Sr2NBr (space group R-3m); r²SCAN+rVV10; magnetic moment: 0.00 μB/atom
CuTaO3 (space group C2/m); r²SCANh; magnetic moment: 0.00 μB/atom
triclinic NaLi₂AlH₆ (space group P1); r²SCAN; magnetic moment: 0.00 μB/atom
tetragonal LiIrGe (space group P4/nmm); r²SCAN; magnetic moment: 0.00 μB/atom
tetragonal Mn₂Pt₅Zn (space group P4/mmm); r²SCAN; magnetic moment: 0.00 μB/atom
orthorhombic Cs₂Au₂SeS (space group Amm2); r²SCAN; magnetic moment: 0.00 μB/atom
orthorhombic Ce₂AlSi₃ (space group Imm2); GGA-PBE; magnetic moment: 0.00 μB/atom
K2NiF4-type potassium tetrafluorocobaltate(II) (space group I4/mmm); r²SCAN+U; magnetic moment: 0.00 μB/atom
NaGdRe4O16·4H2O (space group P-4n2); r²SCAN+rVV10 (remark: the magnetic order is undecided); magnetic moment: 0.21 μB/atom
tetragonal LaGdO₂Br₂ (space group P4mm); r²SCAN+rVV10; magnetic moment: 0.00 μB/atom
orthorhombic Sr₂FeInO₅ (space group Ima2); BEEF-vdW; magnetic moment: 0.00 μB/atom
CaZn2As2 (space group P-3m1); HSEsol; magnetic moment: 0.00 μB/atom